We ran PBEsol on ZnInGaO4 (R3m) (ordered model, (1 Ga + 3 Zn)-coordinated O site) and found that its O self-force constant along the softest principal axis is 12.5 eV/Å², its on-site force constant of O along the intermediate principal axis is 12.5 eV/Å² and its O self-force constant along the stiffest principal axis is 12.8 eV/Å².

When C1 (CaF2-type) CoSi2 with Mn substituted on Co sites at the Σ11 (113)[1-10] symmetric tilt grain boundary (replacing Co at the most open boundary site, coverage of one solute atom per 0.94 nm²) is calculated with r2SCAN (remark: not checked against measurements), the solute binding energy relative to a substitutional site in bulk CoSi2, negative if bound is -0.94 eV.

We ran transition-state theory on HSE06-D3(BJ)//r2SCAN+rVV10 on the reaction O-H* + GeCl4 → O-GeCl3* + HCl on amorphous SiO2 with 4.1 OH/nm² (supercell area 1.45 nm², p_gas = 10 Pa) (remark: r2SCAN+rVV10 missed its lab check on sticking probabilities; a higher saddle may lie on the way; one patch of a glass that a learned potential made; the adsorbed and transition states count from slightly different forms of the surface; the slab has a lower form) and found that its log10 of the net rate per site in s⁻¹ at 150 °C, ignoring competing reactions is -5.1, its log10 of the net rate per site in s⁻¹ at 250 °C, ignoring competing reactions is -4.2, its log10 of the net rate per site in s⁻¹ at 350 °C, ignoring competing reactions is -3.6 and its log10 of the net rate per site in s⁻¹ at 450 °C, ignoring competing reactions is -3.1.

We ran r2SCAN on r2SCAN+rVV10 geometries on an O atom (bonded to C) of intact adsorbed RuCpEt(CO)2 on amorphous Al2O3 with 7.2 OH groups/nm² (surface coverage 0.90 nm⁻²) (remark: one small patch, and a learned potential made the glass; the surface is metastable, as it has a lower form) and found that its atoms-in-molecules (AIM) charge on O in the ground state is -1.15 e, its q_Bader(O) with the core hole (hole charge included) is -0.67 e and its adsorbate Bader electron gain in the core-hole state (overstates charge transfer) is 0.07.

When a Cr_i center in rhombohedral BaTiO3 is calculated with r2SCAN with HSE06 band edges (remark: a lower state may be missing; a further charge may be stable), the lowest stable defect charge state is 1 e.

We ran HSE06-D3(BJ)//r2SCAN+rVV10 on the etch step *GeF2 + HF(g) → *GeF2-F + H (on 1 O) (HF splitting its H-F bond) on fluorinated rutile GeO2(110), with 5.6 terminal F and 5.6 bridging F per nm² (at a site with one Ge that starts bonded to O at 1.84, O at 1.84, O at 1.86, O at 1.86, F at 1.92 and F at 1.92 Å, 1.07 nm² cell) (remark: sensitive to the slab's thickness) and found that its computed E_gap (thin slab, incl. surface states, before reaction) is 4.05 eV, its HOMO level of the slab before the etch step (E_vac = 0) is -10.79 eV and its lowest unoccupied level of the slab relative to the vacuum level before reaction is -6.74 eV.

We ran PBE0-D3(BJ)//ωB97X-D3(BJ) on the gas-phase dissociative electron attachment e⁻ + ZrCpCl3 → ZrCl3 + Cp⁻ (remark: not checked against measurements) and found that its minimum energy thermochemically required for the reaction at 0 K is 2.44 eV.

We ran one-shot HSE06 on r2SCAN+rVV10 orbitals and geometries on an unsupported (001) nanosheet comprising 6 cationic layers of orthorhombic Pca21-ZrO2 (c as the polar axis, (1×2) cell, adsorbates: 2 OH⁻ (positive face) and 2 H⁺ (negative face), defects per 53 Å² cell: 1 Sr_Zr and 1 V_O, dopant site: outermost cation layer at the negative polar face) (remark: not checked against measurements; sensitive to the arrangement of H; the k-mesh can miss a band edge) and found that its ionization energy at the positive polar face is 7.44 eV, its ionization potential of the negatively polarized surface is 7.28 eV, its EA (positive polar face) is 2.22 eV, its electron affinity χ of the negatively poled surface is 2.07 eV and its computed band-gap energy (counting any surface states) is 5.22 eV.

When BaZnSi (P63/mmc) (r2SCAN structure) is calculated with HSE06 + Boltzmann transport with a constant mean free path (remark: not checked against measurements), the transverse ordinary magnetoresistance Δρ/ρ0 (three-axis mean, B × mean free path = 100 T·nm) is 1.6 %, the transverse ordinary magnetoresistance Δρ/ρ0 (three-axis mean, B × mean free path = 1000 T·nm) is 77 %, the longitudinal orbital MR (three-axis average, field × mean free path = 100 T nm) is 0.13 % and the longitudinal orbital MR (three-axis average, field × mean free path = 1000 T nm) is 3.6 %.

When the dissociative (e,2e) reaction of gas-phase OsF6 leading to neutral OsF5 and the F⁺ ion is calculated with B2GP-PLYP-D3(BJ)//ωB97X-D3(BJ) (remark: not checked against measurements), the minimum energy thermochemically required for the reaction at 0 K is 20.80 eV.

When an As_P center in ZB InP is calculated with HSE06, the sole stable charge state is 0.00 e.

When a free-standing (011) film of 5 cation layers cut from antipolar orthorhombic (Pbca) HfO2 (indexed on a 10.0 × 5.2 × 5.0 Å cell, bare) is calculated with r2SCAN+rVV10 (remark: not checked against measurements; it may have no barrier to the lower form; only metastable), the average cation Bader charge in cation layer 1 from the surface (averaged over both surfaces) is 2.58 e, the average cation Bader charge in cation layer 2 from the surface (averaged over both surfaces) is 2.64 e and the average cation Bader charge in cation layer 3 from the surface (averaged over both surfaces) is 2.66 e.

When P on In's site in bixbyite In2O3 (Ia-3) (charge +2, on the In site with 6 O at 2.13 to 2.23 Å, atom: O with 1 P at 1.59 Å and 3 In at 2.37 to 2.44 Å, 1.6 Å from the defect) is calculated with r2SCAN, the QTAIM atomic charge of O in the ground state is -1.48 e and the Bader charge difference Δq of O (defective minus pristine crystal) is -0.19 e.

When a Ti_C center in cubic diamond (C) (charge -1, spin 1/2, about D2d symmetry, nucleus: C with 3 C at 1.49 Å and 1 Ti at 1.85 Å, 1.85 Å from the atom with the most spin, mean of 4 alike) is calculated with PBEsol on HSE06 geometries, the A_iso(¹³C) is -8.91 MHz, the anisotropic ¹³C HFC A_aniso (A∥ = A_iso + 2A_aniso) is 0.68 MHz and the site spin magnetisation (Voronoi-cell integration) is 0.017 electrons.

When Ti on Si's site in 4H-SiC (P63mc) (in its lowest form at each charge) is calculated with HSE06 (remark: a charge isn't stable at this strain; not checked against measurements), the thermodynamic transition level ε(0/-1) relative to the valence band maximum under -2% biaxial strain in the (001) plane is 3.079 eV.

We ran r2SCAN on interstitial hydrogen in amorphous indium gallium zinc oxide (In:Ga:Zn = 5:1:6) (charge state -1, H forms a hydroxyl on an O with two Zn neighbours (1.98, 2.15 Å) and one In (2.16 Å), nearest other O 1.76 Å from H) (remark: a learned potential made the glass; this method's wavenumbers just missed their lab check) and found that its O-H stretching frequency in the harmonic approximation is 3417 cm^-1, its O–H bond distance is 0.979 Å and its QTAIM charge of H is 0.59 e.

We ran r2SCAN+rVV10 on w-Al0.67Sc0.33N:(Zn,O) with Zn substituting 8.33% of cations and O substituting 8.33% of anions (cell and ions relaxed to zero stress, single Al28Sc16Zn4N44O4 SQS cell) and found that its longitudinal acoustic velocity along c (open circuit) is 8.25 km/s.

When atomic Cl adsorbed on Al-terminated RuAl(100) is calculated with RPBE//rev-vdW-DF2 (remark: the same calculation in rev-vdW-DF2 missed its lab check), the binding energy to the surface (negative if bound) is -3.91 eV and the formation energy referenced to gas-phase HCl and H2 is -1.71 eV.

We ran DD-PBE0 on HSE06 geometries on the Al_Si–V_N pair in beta-Si3N4 (No. 176) (charge -1, spin 1/2, on the N site with 3 Si at a mean 1.73 Å, about Cs symmetry, nucleus: Al with 3 N at 1.87 to 1.89 Å, part of the defect, 2.72 Å from the atom with the most spin) and found that its aluminum-27 nuclear quadrupole coupling eQV_zz/h is 3.12 MHz and its site spin magnetisation (Voronoi-cell integration) is 0.089 electrons.

When the gas-phase dissociative electron attachment e⁻ + MnMe(CO)2 → MnMe(CO)⁻ + CO is calculated with r2SCAN-D4//ωB97X-D3(BJ) (remark: not checked against measurements), the minimum energy thermochemically required for the reaction at 0 K is 0.18 eV.

We ran r2SCAN on a freestanding 1.07-nm-thick (001)-oriented thin film of TiSi2 (No. 70) (a shortest and c longest, 5 atomic planes, 5.1 ordered O adatoms per nm² on the top side, I ∥ [1-10] at 300 K) (remark: not checked against measurements; for the clean film: magnetic here, unlike the bulk, perhaps spuriously; for the clean film: functionals differ widely on its moments) and found that its fraction of the adsorbate-free film's ballistic conductance along the same lattice direction is 1.11.

When NaCl-type Al0.75Sc0.25N with magnesium substituting for 2.08% of the cations and oxygen for 2.08% of the anions (cell and ions relaxed to zero stress, single Al35Sc12MgN47O SQS cell) is calculated with r2SCAN (remark: the same calculation in r2SCAN+rVV10 missed its lab check), the relative energy with respect to the wurtzite phase is 192.5 meV per formula unit.

We ran harmonic transition-state theory on rev-vdW-DF2 on Cl transfer from Al(CH3CH(CH2)CH3)3Cl* to the Al-terminated γ-TiAl(110) surface to give Al(CH3CH(CH2)CH3)3* and Cl* (remark: this method missed its lab check on barriers) and found that its log10 k_fwd (s⁻¹) at 200 °C is 6.6, its log10 k_fwd (s⁻¹) at 300 °C is 7.8, its log10 k_fwd (s⁻¹) at 400 °C is 8.7 and its log10 of the site-normalized backward rate constant in s⁻¹ at unit coverages, 300 °C is 10.1.

When individual Co atom on a substrate-free, vacancy-free h-BN single layer (at the energy maximum along the penetration reaction coordinate) is calculated with r2SCAN+rVV10, the distance from the sheet's mid-plane is 0.00 Å, the Bader effective charge of Co, positive for electron loss is 0.37 e, the Co magnetic moment (Hirshfeld) is 1.09 μB, the net magnetic moment (spin) is 1 μB, the shortest Co-N distance is 1.80 Å and the shortest Co-B distance is 1.82 Å.

We ran PBEsol ΔSCF on r2SCAN+rVV10 geometries on a surface Ru atom (bonded to O and 9 Ru, and to C and W of the adsorbate; 1.1 Å below the adsorbate-free surface's top heavy atom; one of 2 alike) beside reacted W(CO)6 (split into C5O5W (on Ru) and CO (on Ru)) on Ru(0001) with a quarter monolayer of atomic oxygen adsorbed at hcp hollows in a (2×2) arrangement (surface coverage 0.99 nm⁻²) (remark: its lab check passed, but had no case like this; other products may be lower) and found that its Ru 3d5/2 binding energy (referenced to the Fermi level, calibrated to one measured line) is 280.05 eV and its Ru 3d5/2 core-level shift with respect to the substrate line is 0.06 eV.

We ran r2SCAN + Boltzmann transport with a constant mean free path on Re2SbO6 (No. 15) (r2SCAN-relaxed structure, b < c < a) (remark: this method missed its lab check; so anisotropic that a polycrystal's value can lie far from the mean; numerically unsure, as it hardly conducts in one direction) and found that its ordinary Hall coefficient R0 in the weak-field limit at 295 K, averaged over directions (negative for electron-like carriers) is -7.04 ×10⁻¹⁰ m³/C.

When Cu on Si's site in Si2ON2 (Cmc21) is calculated with r2SCAN (remark: the spin is unsure), the number of unpaired electrons (q = +1) is 2, the number of unpaired electrons (q = 0) is 3, the number of unpaired electrons (q = -1) is 2, the number of unpaired electrons (q = -2) is 1, the number of unpaired electrons (q = -3) is 0.0 and the Cu local moment for q = +1 (PAW sphere) is 0.67 μB.

We ran LAK + Boltzmann transport with a constant relaxation time on Pt5Bi8I3 (No. 12) (r2SCAN-relaxed structure, b < c < a) (remark: the same calculation in r2SCAN missed its lab check on Hall coefficients for a constant mean free path; without dispersion, so weakly bound layers or chains may lie too far apart; so anisotropic that a polycrystal's value can lie far from the mean) and found that its ordinary Hall coefficient R0 in the weak-field limit at 295 K, averaged over directions (negative for electron-like carriers) is 10.4 ×10⁻¹⁰ m³/C.

We ran PW6B95-D3(BJ)//ωB97X-D3(BJ) on the pre-reactive complex in the gas-phase reaction of PtCl2(CO)2 with HN(CH3)2 forming Pt(N(CH3)2)Cl(CO)2 and HCl (singlet state) (remark: not checked against measurements) and found that its H − H(separated reactants) at 298 K is -25.0 kJ mol⁻¹.

When Heusler Ni2HfAl (No. 225) is calculated with r2SCAN + spin-orbit coupling + Boltzmann transport (remark: the same calculation in r2SCAN missed its lab check; the mean free path is too short for Boltzmann transport to be reliable), the electron mean free path λ at 295 K, from the ρλ product and the phonon-limited resistivity is 2.52 nm and the electronic mean free path at 295 K, weighted by contribution to the current is 3.02 nm.

We ran HSE06 + one-dimensional multiphonon theory on a V_N center in 2H-AlN (spin state with total moment 0 μB for defect charge +1 and 1 μB for defect charge 0) (remark: the carrier changes its orbital on the way; from an extrapolated curve; other routes probably dominate; such values missed their lab check badly, and real capture can be far faster) and found that its direct multiphonon electron capture cross-section at 300 K, charge state +1 is 1.5e-15 cm², its direct multiphonon electron capture cross-section at 150 K, charge state +1 is 2.6e-15 cm², its direct multiphonon electron capture cross-section at 450 K, charge state +1 is 1.2e-15 cm², its electron capture coefficient Cn at 300 K by direct multiphonon capture, initial charge state +1 is 3.3e-08 cm³/s and its thermal activation energy of σn near 300 K, electron capture at q = +1 is -0.02 eV.

When an unsupported (100) nanosheet comprising 6 cationic layers of orthorhombic Pca21-ZrO2 (c-axis polarization, substitution of 2 F for one O on both sides of the slab (2 per side, cell area 26 Å²)) is calculated with r2SCAN+rVV10 (remark: not checked against measurements), the cation layer 1–2 spacing change vs. bulk (layer 1 at surface, avg. of both sides) is 1.0 %, the cation layer 2–3 spacing change vs. bulk (layer 1 at surface, avg. of both sides) is 0.0 % and the cation layer 3–4 spacing change vs. bulk (layer 1 at surface, avg. of both sides) is 0.0 %.